Task: estimate the DFT (r2SCAN) result for P substituting for As in Sn2AsTe [R3m] (1 in 7).
Answer: cell parameter a 4.115 Å, cell length c 23.60 Å, doped-site bond distance d_avg, averaged over the 6 nearest neighbours 2.852 Å and atomic volume change ΔΩ/Ω0 -0.739 %

Q: What does optB88-vdW give for a Hg dopant on an Al site (site 4 of 6) in IrPtNi4Al6 [P1, triclinic] (1 in every 18 substituted)?
A: The DOS near EF (about ±0.4 eV) is 0.381 states/eV per atom.